{"compound": "amorphous SiO2 of ordinary density, built by bond switching", "system": "reaction Si-O + HBr → Si-Br + H-O of one molecule with one Si-O bond, at one 1.6 Å bond picked as typical, with the attacked Si bonded to 4 O, and the leaving O to 2 Si at an angle of 155° to the bond, in the product", "method": "r2SCAN+rVV10", "remark": "the glass is a bond-switching model; the attacked bond doesn't fully break", "Bader charge of the attacked Si [e]": 3.19, "Bader charge of the leaving O [e]": -1.52, "Bader charge of the molecule's Br [e]": -0.69, "Bader charge of the transferred H [e]": 0.68}
{"compound": "amorphous Si44O66 cell representing SiOₓ at x = 1.5", "system": "reaction Si-O + NH3 → Si-NH2 + H-O of one molecule with one Si-O bond, at one 1.63 Å bond picked for a low transition state, with the attacked Si bonded to 3 O and 1 Si, and the leaving O to 2 Si at an angle of 157° to the bond, in the product", "method": "r2SCAN+rVV10", "remark": "the glass is a bond-switching model", "Bader charge of the attacked Si [e]": 2.52, "Bader charge of the leaving O [e]": -1.52, "Bader charge of the molecule's N [e]": -1.62, "Bader charge of the transferred H [e]": 0.64}
{"compound": "amorphous Si4O5N2", "system": "reaction Si-O + H2 → Si-H + H-O of one molecule with one Si-O bond, at one 1.63 Å bond picked as typical, with the attacked Si bonded to 2 O and 2 N, and the leaving O to 2 Si at an angle of 152° to the bond, in the product", "method": "r2SCAN+rVV10", "remark": "a learned potential made the glass", "Bader charge of the attacked Si [e]": 3.04, "Bader charge of the leaving O [e]": -1.46, "Bader charge of the molecule's attacking H [e]": -0.68, "Bader charge of the transferred H [e]": 0.65}
{"compound": "organosilicate glass (SiCOH) with CH3/Si = 1 (Si22C22O33H66 model)", "system": "reaction Si-O + CH3OH → Si-OCH3 + H-O of one molecule with one Si-O bond, single representative site, Si-O length 1.63 Å, attacked Si coordination 3 O + 1 C, leaving O coordination 2 Si, Si-O-Si angle 130 deg, intact molecule beside the bond", "method": "r2SCAN+rVV10", "remark": "the glass is a bond-switching model", "Bader charge of the attacked Si [e]": 3.15, "Bader charge of the leaving O [e]": -1.64, "Bader charge of the molecule's O [e]": -1.20, "Bader charge of the transferred H [e]": 0.64}
{"compound": "H-free amorphous silicon oxycarbide with 9 at.% C (Si42C10O64 model)", "system": "reaction Si-O + CH3OH → Si-OCH3 + H-O of one molecule with one Si-O bond, in the transition-state structure for one 1.67 Å bond of the attacked SiO4 unit, selected for a low-energy TS, the leaving O bridging 2 Si at an angle of 133°", "method": "r2SCAN+rVV10", "remark": "the glass is a bond-switching model", "Bader charge of the attacked Si [e]": 3.26, "Bader charge of the leaving O [e]": -1.52, "Bader charge of the molecule's O [e]": -1.35, "Bader charge of the transferred H [e]": 0.67}
{"compound": "amorphous MgSiO3", "system": "reaction Si-O + HCl → Si-Cl + H-O of one molecule with one Si-O bond, at one 1.62 Å bond picked as typical, with the attacked Si bonded to 4 O, and the leaving O to 1 Si and 2 Mg at angles of 97° and 129° to the bond, before the molecule comes", "method": "r2SCAN+rVV10", "remark": "a learned potential made the glass", "Bader charge of the attacked Si [e]": 3.21, "Bader charge of the leaving O [e]": -1.64}
{"compound": "amorphous Si2N2O", "system": "reaction Si-N + CH3OH → Si-OCH3 + H-N of one molecule with one Si-N bond, at one 1.75 Å bond picked as typical, with the attacked Si bonded to 1 O and 3 N, and the leaving N to 3 Si at angles of 87° and 134° to the bond, in the product", "method": "r2SCAN+rVV10", "remark": "a learned potential made the glass; other bonds change too; the attacked bond doesn't fully break", "Bader charge of the attacked Si [e]": 3.15, "Bader charge of the leaving N [e]": -1.97, "Bader charge of the molecule's O [e]": -1.37, "Bader charge of the transferred H [e]": 0.47}
{"compound": "hydrogenated a-SiC containing 42 atom % H (Si40C44H60 supercell)", "system": "reaction Si-C + HBr → Si-Br + H-C of one molecule with one Si-C bond, at one 1.89 Å bond picked for a low product, with the attacked Si bonded to 4 C, and the leaving C to 1 H and 3 Si at angles of 84°, 113° and 116° to the bond, at the transition state", "method": "r2SCAN+rVV10", "remark": "the glass is a bond-switching model", "Bader charge of the attacked Si [e]": 2.75, "Bader charge of the leaving C [e]": -1.81, "Bader charge of the molecule's Br [e]": -0.55, "Bader charge of the transferred H [e]": 0.21}